Computed values

LAK with a full core hole on r2SCAN geometries predicts that a random O atom in amorphous In2O3 (defect-free) (remark: such values missed their lab check; a learned potential made the glass) has a centroid of the O K-edge absorption (over 528 to 548 eV, with 1 eV broadening, calibrated to ZnO's measured peak, mean over 32 sites) of 538.21 eV, a centroid of the O K-edge absorption (over 528 to 548 eV, with 1 eV broadening, calibrated to ZnO's measured peak, lowest of 32 sites) of 537.61 eV, a centroid of the O K-edge absorption (over 528 to 548 eV, with 1 eV broadening, calibrated to ZnO's measured peak, highest of 32 sites) of 538.54 eV, a scatter (1σ) of the centroid of the O K-edge absorption (over 32 sites) of 0.22 eV, a centroid of the O K-edge absorption (over 528 to 548 eV, with 1 eV broadening, calibrated to ZnO's measured peak, mean over the 13 sites where it's bonded to 3 In) of 538.24 eV and a centroid of the O K-edge absorption (over 528 to 548 eV, with 1 eV broadening, calibrated to ZnO's measured peak, mean over the 19 sites where it's bonded to 4 In) of 538.19 eV.
r2SCAN with a full core hole predicts that the O atom (of those within 4 Å) whose 1s level changes most at an O vacancy (charge 0) in low-density a-InGaZnO4 model with ρ = 4.75 g·cm⁻³ (remark: such values missed their lab check; a learned potential made the glass; some sites aren't minima in HSE06; some sites include a lasting rearrangement of the glass) has a centroid of the O K-edge absorption (over 528 to 548 eV, with 1 eV broadening, calibrated to ZnO's measured peak, mean over 15 sites) of 538.42 eV, a centroid of the O K-edge absorption (over 528 to 548 eV, with 1 eV broadening, calibrated to ZnO's measured peak, lowest of 15 sites) of 538.08 eV, a centroid of the O K-edge absorption (over 528 to 548 eV, with 1 eV broadening, calibrated to ZnO's measured peak, highest of 15 sites) of 539.02 eV, a scatter (1σ) of the centroid of the O K-edge absorption (over 15 sites) of 0.22 eV, a centroid of the O K-edge absorption (over 528 to 548 eV, with 1 eV broadening, calibrated to ZnO's measured peak, mean over the 3 sites where it's bonded to 2 In and 1 Ga) of 538.43 eV and a centroid of the O K-edge absorption (over 528 to 548 eV, with 1 eV broadening, calibrated to ZnO's measured peak, mean over the 4 sites where it's bonded to 1 In, 1 Ga and 1 Zn) of 538.48 eV.
LAK with a full core hole on r2SCAN geometries gives a hydroxyl's O at interstitial H (charge +1) in amorphous InGaO_x (In/Ga = 3/1) (remark: such values missed their lab check; a learned potential made the glass; some sites aren't minima in HSE06; some sites include a lasting rearrangement of the glass) a centroid of the O K-edge absorption (over 528 to 548 eV, with 1 eV broadening, calibrated to ZnO's measured peak, mean over 16 sites) of 539.34 eV, a centroid of the O K-edge absorption (over 528 to 548 eV, with 1 eV broadening, calibrated to ZnO's measured peak, lowest of 16 sites) of 538.90 eV, a centroid of the O K-edge absorption (over 528 to 548 eV, with 1 eV broadening, calibrated to ZnO's measured peak, highest of 16 sites) of 540.31 eV, a scatter (1σ) of the centroid of the O K-edge absorption (over 16 sites) of 0.39 eV, a centroid of the O K-edge absorption (over 528 to 548 eV, with 1 eV broadening, calibrated to ZnO's measured peak, mean over the 4 sites where it's bonded to 2 In and 1 Ga) of 539.59 eV and a centroid of the O K-edge absorption (over 528 to 548 eV, with 1 eV broadening, calibrated to ZnO's measured peak, mean over the 9 sites where it's bonded to 3 In) of 539.22 eV.
r2SCAN with half a core hole gives the O atom (of those within 4 Å) whose 1s level changes most at an O vacancy (charge 0) in amorphous indium gallium zinc oxide with an atomic ratio of In:Ga:Zn = 3:1:2 (remark: such values missed their lab check; a learned potential made the glass; some sites may ionize in a larger cell; some sites include a lasting rearrangement of the glass) a centroid of the O K-edge absorption (over 528 to 548 eV, with 1 eV broadening, calibrated to ZnO's measured peak, highest of 14 sites) of 539.25 eV, a scatter (1σ) of the centroid of the O K-edge absorption (over 14 sites) of 0.29 eV, a shift of the onset of the O K-edge absorption (relative to the same atom without the defect, mean over 14 sites) of -0.34 eV, a shift of the onset of the O K-edge absorption (relative to the same atom without the defect, lowest of 14 sites) of -0.87 eV, a shift of the onset of the O K-edge absorption (relative to the same atom without the defect, highest of 14 sites) of 0.10 eV and a scatter (1σ) of the shift of the onset of the O K-edge absorption (over 14 sites) of 0.27 eV.
r2SCAN with a full core hole predicts that a random O atom in amorphous InZnO_x (In/Zn = 1/1) (defectless) (remark: such values missed their lab check; a learned potential made the glass) has a centroid of the O K-edge absorption (over 528 to 548 eV, with 1 eV broadening, calibrated to ZnO's measured peak, mean over the 10 sites where it's bonded to 2 In and 2 Zn) of 538.45 eV, a centroid of the O K-edge absorption (over 528 to 548 eV, with 1 eV broadening, calibrated to ZnO's measured peak, mean over the 9 sites where it's bonded to 3 In and 1 Zn) of 538.22 eV, a centroid of the O K-edge absorption (over 528 to 548 eV, with 1 eV broadening, calibrated to ZnO's measured peak, mean over the 4 sites where it's bonded to 4 In) of 538.08 eV and a centroid of the O K-edge absorption (over 528 to 548 eV, with 1 eV broadening, calibrated to ZnO's measured peak, mean over the 4 sites where it's bonded to 1 In and 3 Zn) of 538.37 eV.